First-principles data

Ag1 Ba1 Ga2 Zn1 [I-4m2, tetragonal] by r2SCAN meta-GGA → Ba 5d contribution to N(E_F) in states per eV per Ba atom 0.77, Ag 4d contribution to N(E_F) in states per eV per Ag atom 0.069, Zn 3d contribution to N(E_F) in states per eV per Zn atom 0.011, Ga 4s contribution to N(E_F) in states per eV per Ga atom 0.054, Ga 4p contribution to N(E_F) in states per eV per Ga atom 0.72